{"formula": "pristine Cu(111)", "case": "reaction RuO4 → RuO3* + O* at a full inhibitor layer of pivalic acid (bound by tBuCOOH → C5H9O2* + ½ H2; 3.4 per nm²), 1.48 nm² periodic slab, gas held at 10 Pa", "xc": "transition-state theory on optB88-vdW//r²SCAN+rVV10", "remark": "not checked against measurements; from a constrained structure, not a true saddle; the inhibitors move aside, over an unknown barrier; with estimated vibrations", "activation energy of the reaction from the adsorbed state, from the local Arrhenius slope at 250 °C [eV]": 0.92, "base-10 logarithm of the unimolecular rate constant from the adsorbed state in s⁻¹ at 250 °C": 4.3, "common logarithm of the rate coefficient for the reverse process (per second) at 250 °C": 9.5, "log10 of the one-way (forward) rate per site in s⁻¹ at 250 °C, with no reverse reaction": 4.0}
{"formula": "aqueous cleavage of the Si-H bond of Si-H on the dimer of a nine-atom cage cut from Si(100) and capped with H (a cluster model of silicon) by HF2⁻", "case": "3 additional explicit water molecules, 1 M etchant, associative mechanism", "xc": "r²SCAN-D4/SMD//B3LYP-D4", "remark": "this method missed its lab check; the change with temperature is unreliable", "log10(k_Eyring/s⁻¹) per bond at 80 °C with 1 mol/L etchant": -2.8}
{"formula": "alpha-Al2O3", "sg": "R-3c", "case": "Ga on Al's site, charge -1, spin 1/2, about C3 symmetry, nucleus: O with 4 Al at 1.82 to 2.03 Å, 4.2 Å from the atom with the most spin, mean of 3 alike", "xc": "DD-PBE0 on HSE06 geometries", "remark": "this charge is never the stable one", "¹⁷O A_iso [MHz]": -9.02, "¹⁷O dipolar hyperfine coupling T (A∥ = a_iso + 2T) [MHz]": -0.65, "integrated spin magnetization in the atom's Voronoi volume [electrons]": 0.005}
{"formula": "one Bi atom on free-standing graphene with a divacancy whose 4 rim atoms are replaced by O", "xc": "RPBE on r²SCAN+rVV10 geometries", "remark": "the same calculation in r2SCAN+rVV10 missed its lab check", "depth of the deepest binding site below the free-atom energy (positive if bound) [eV]": -0.11, "ETS (through-sheet penetration, free atom = 0) [eV]": 2.71, "relative energy of the deepest site (zero: adatom on pristine sheet) [eV]": 0.00, "energy difference between the penetration transition state and an adatom on the pristine sheet, positive if the transition state is higher [eV]": 2.59}
{"formula": "In-Ga-Zn oxide (amorphous, 5:1:6 metal atomic ratio)", "case": "O atom (bonded to 1 In and 2 Zn; 3.17 Å from the defect) at an O vacancy (charge 0; the missing O was bonded to 3 In and 1 Zn; nearest metals In at 1.5 Å, Zn at 1.8 Å, In at 2.3 Å, In at 2.9 Å and Zn at 3.3 Å)", "xc": "r²SCAN", "remark": "not checked against measurements; a learned potential made the glass; with the core hole its sign may differ", "initial-state O 1s binding energy relative to the average for oxygen in the defect-free film [eV]": 0.04, "initial-state O 1s core-level binding energy shift relative to the same atom in the defect-free structure [eV]": 0.08}
{"formula": "Si32P4O74 model of phosphosilicate glass with one phosphorus atom per eight silicon atoms", "case": "reaction P=O + H2O → P(OH)-OH of one molecule with one P=O bond, at one 1.46 Å bond picked as typical, with the attacked P bonded to 4 O, and the double bond's O to 1 P", "xc": "r²SCAN+rVV10", "remark": "the glass is a bond-switching model", "calculated Eg(Γ) before the molecule arrives [eV]": 5.32, "calculated Γ-point electronic gap of the cell in the initial state (molecule in place, not yet reacted) [eV]": 5.14, "calculated HOMO–LUMO gap of the transition-state cell at Γ [eV]": 5.12, "calculated Γ-point electronic gap of the cell in the reaction's final state [eV]": 5.35}
{"formula": "nitrogen substituting for oxygen in amorphous indium zinc oxide with In:Zn = 1:1", "case": "O site with O–In bonds of 2.08, 2.12 and 2.15 Å before defect formation, εF at the CBM, μ = ½E(N2) and ½E(O2)", "xc": "DD-PBE0", "remark": "a learned potential made the glass; not checked against measurements, and a related check on crystals missed; one site in one model; may include the glass's own relaxation; includes a lasting rearrangement of the glass", "formation energy of the defect in the +1 charge state [eV]": 6.19}
{"formula": "CH2OH adsorbed on CoSi2(110) exposing both Co and Si atoms", "xc": "rev-vdW-DF2", "remark": "this method missed its lab check", "formation energy relative to CH4(g), H2O(g) and H2(g) [eV]": 0.80}
{"formula": "gas-phase dissociation GeCl4(NMe3) → GeCl3(NMe3) + Cl", "xc": "PBE0-D3(BJ)//ωB97X-D3(BJ)", "remark": "not checked against measurements", "BDE(0 K) [eV]": 3.16}
{"formula": "pair of neutral Sn and Tl atoms in vacuum", "case": "interaction energy as a fraction of the bare internuclear repulsion, lowest state identified", "xc": "scalar-relativistic r²SCAN", "remark": "not checked against measurements; lacks spin-orbit coupling, which matters here", "screening function at an interatomic distance of 1.2 Å": 0.00299, "screening function at an interatomic distance of 1.3 Å": 0.00209, "screening function at an interatomic distance of 1.4 Å": 0.00146, "screening function at an interatomic distance of 1.5 Å": 0.00101, "screening function at an interatomic distance of 1.6 Å": 0.000699, "screening function at an interatomic distance of 1.8 Å": 0.000316}
{"formula": "atomic O adsorbed on Si0.5Ge0.5(100)-(2×1), with one H on each dimer atom", "case": "0.82 adsorbates per nm²", "xc": "r²SCAN+rVV10", "remark": "one random arrangement of the alloy; a bond of the surface opens", "shortest O_ads–Si_surf bond distance [Å]": 1.64}
{"formula": "rhombohedral IGZO", "sg": "R3m", "case": "point defect Pt(i)", "xc": "r²SCAN with HSE06 band edges", "remark": "a lower state may be missing; spin-orbit coupling matters here, and is left out; less sure for a partly filled d or f shell; an unsure finite-size correction; the host's gap may be too narrow", "(4+/2+) charge transition level above the VBM [eV]": 1.04, "(4+/2+) charge transition level below the CBM [eV]": 1.98}